Calculations on Mn incorporated on the Ga sublattice (Mn_{Ga}) in zinc-blende GaAs in F-43m (charge -1, spin 5/2, about Td symmetry, nucleus: As with 3 Ga at 2.42 Å and 1 Mn at 2.51 Å, 2.51 Å from the atom with the most spin, mean of 4 alike) with r2SCAN on HSE06 geometries yield a quadrupole coupling constant e²qQ/h of ⁷⁵As of -90.8 MHz and an atomic spin population (Voronoi partitioning) of 0.017 electrons.

Calculations on In segregant at the Σ11 (332)[1-10] STGB in fcc Cu (one solute atom per 1.20 nm²) with r²SCAN (remark: only its sign was checked against measurements) yield a Rice-Wang embrittlement energy per solute atom, signed negative for embrittlers and positive for cohesion enhancers, solute at its lowest-energy site on either fracture surface of -0.65 eV and a change in work of separation per unit area (solute at its most stable site on either fracture surface) of -0.09 J m-2.

With r2SCAN on HSE06 geometries, we obtain for a native N interstitial next to a native N interstitial (N_{i}–N_{i}) in 2H-AlN (charge -1, spin 1/2, about C1 symmetry, nucleus: N with 4 Al at 1.82 to 1.95 Å, 2.39 Å from the atom with the most spin) a ¹⁴N quadrupole coupling constant e²qQ/h of -1.12 MHz and an atomic spin population (Voronoi partitioning) of 0.056 electrons.

Calculations on three-step thermal ALD of Ni on the Ni(111) surface with sequential NiCl2, HI and H2 exposures (doses: 10 Pa for 2 s then 100 Pa for 10 s then 100 Pa for 10 s, with 5 s purges) with a mean-field microkinetic model on r2SCAN+rVV10//rev-vdW-DF2 (worse than guessing on published processes) (remark: this model missed its lab check; growth may be false or begin too cold, as the functionals may put it too far downhill; no growth of Ni, with solid NiCl2 favoured) yield a net GPC (Ni, 100 °C) of 0.00 atoms/nm².

With r²SCAN, we obtain for Si (Fd-3m) with Mg on 3.12% of the Si sites (1.5×10²¹ cm⁻³) (periodic array of neutral dopants, at the undoped r2SCAN lattice, no spin-orbit coupling) (remark: not checked against measurements; its carriers are neither clearly free nor bound; the valence band edge is ill-defined) a doping-induced shift of the lowest VBM-derived level of -0.633 eV, a spectral weight of the lowest VBM-derived level of 31 %, a doping-induced shift of the second-lowest VBM-derived level of 0.511 eV and a spectral weight carried by the second-lowest component of the split valence band maximum of 65 %.

Calculations on AlP:Sn (F-43m, [Sn] = 1.5×10²¹ cm⁻³, 6.25% of the Al sublattice) (periodic array of neutral dopants, at the undoped r2SCAN lattice, no spin-orbit coupling) with HSE06 on r2SCAN geometries (remark: not checked against measurements) yield a Fermi energy above the conduction band edge for jellium doping of the pure host to the same electron density of 0.548 eV.

With r²SCAN, we obtain for interstitial O in amorphous Ga-Zn oxide (Ga:Zn = 5:1) (at a site where it rests at charge 0 as a peroxide ion, with O bonded to Ga at 1.94 Å, Ga at 2.03 Å, and O bonded to Ga at 1.91 Å, Ga at 2.08 Å) (remark: a learned potential made the glass; not checked against measurements, and a related check on crystals missed; a single hole may be bound too weakly; one site in one model; a lower form of another sort isn't counted) an ε(-/2-) − E_v of 0.20 eV.

Calculations on gaseous Ir(hfac)(C2H4)2 (name: bis(ethylene)(hexafluoroacetylacetonato)iridium) with G0W0@ωB97X-D3(BJ)//ωB97X-D3(BJ) (remark: not checked against measurements) yield a binding energy of occupied level 7, counted from the highest, with levels of like energy grouped of 11.4 eV, a binding energy of occupied level 8, counted from the highest, with levels of like energy grouped of 12.1 eV, a binding energy of occupied level 9, counted from the highest, with levels of like energy grouped of 12.6 eV, a binding energy of occupied level 10, counted from the highest, with levels of like energy grouped of 12.7 eV, a binding energy of occupied level 11, counted from the highest, with levels of like energy grouped of 13.4 eV and a binding energy of occupied level 12, counted from the highest, with levels of like energy grouped of 14.4 eV.